DFT results

Al3 Ga2 N3 P2 in R3m, S incorporated on the P sublattice (S_P) (next to 1 Al and 3 Ga), substituted fraction x = 1/8
functional: DFT-HSE06
remark: doubtful: it includes the strain energy of another functional's geometry
substitution energy: -0.5 eV

ordered MgSe0.5Te0.5 in I-42d
functional: r2SCAN+D4
average volume per atom: 30 Å³ per atom

Cu2 Zn1 Zr2 in P4/mbm, neutral Zr vacancy (V_Zr), 30-atom supercell
functional: r2SCAN+SOC
DOS within ~0.4 eV of EF: 0.861 states/eV per atom

As2 Ba1 Cd1 Sr1(110) surface in Cmc21, thickness t = 8.7 Å
functional: DFT-HSE06
theoretical direct band gap: 1.245 eV

Cd7 Se5 Te2 in I-4m2, neutral Se vacancy (V_Se) (site 3 of 3), 28-atom supercell
functional: PBEsol0
theoretical largest energy gap near the Fermi level: 1.724 eV
theoretical occupied-unoccupied gap: 1.724 eV

Bi1 Ca2 Sb1 in R3m, neutral Bi self-interstitial (Bi_i), 32-atom simulation cell, with respect to the elemental phases
functional: r2SCAN+SOC
remark: doubtful: it includes the strain energy of another functional's geometry
formation energy E_f: 1.1 eV

Co1 Ir1(010) surface in Pnma, thickness t = 8.4 Å
functional: DFT-PBEsol
DOS within ~0.2 eV of EF: 1.403 states/eV per atom
spin polarisation in the vicinity of the Fermi level: -11.87 %
largest local spin magnetic moment μ_spin: 1.486 Bohr magnetons

Ba2PtAuAl4, (010) film, about 8 Å thick (on the ordered crystal's own axes), with In for the outermost Al
functional: DFT-PBEsol
vacuum work function: 3.7 eV

B1 zirconium(IV) carbide, Cd incorporated on the Zr sublattice (Cd_Zr), 25% Cd doping
functional: optB88-vdW
DOS within ~0.4 eV of EF: 0.346 states/eV per atom

Sn5HgSe6 in C2/m, (010) surface, 6.3 Å film
functional: DFT-PBEsol
specific surface energy: 0.5 J/m2

La1 Mg1 N1 O1 in Pmc21, Al incorporated on the Mg sublattice (Al_Mg), substituted fraction x = 1/8
functional: DFT-r2SCAN
unit cell dimension a: 3.924 Å
cell length b: 5.971 Å
cell length c: 5.504 Å
average bond length at the dopant site (4 nearest neighbors): 1.870 Å
ΔV/V (per-atom volumes): -1.678 %

Ga3 Zn1 Zr2 in R-3m, Y incorporated on the Zr sublattice (Y_Zr), substituted fraction x = 1/8
functional: DFT-r2SCAN
substitution energy: 0.2 eV

Al3 Ba1 Zn1(100) surface in I-4m2, thickness t = 13.4 Å
functional: DFT (LDA)
vacuum work function: 3.7 eV

Ge2 Ni3 in P2/c, As incorporated on the Ge sublattice (As_Ge) (6-fold site), substituted fraction x = 1/12
functional: optB88-vdW
remark: doubtful: it includes the strain energy of another functional's geometry
substitution energy: 0.3 eV

NbMoSn2S8 in Pmm2, Sb substituting for Sn (site 2 of 2), 1 in 4
functional: rVV10
DOS within ~0.4 eV of EF: 0.457 states/eV per atom

ordered In0.5Ga0.5S in C2/m
functional: BEEF-vdW
electron band mass: 0.21 m_0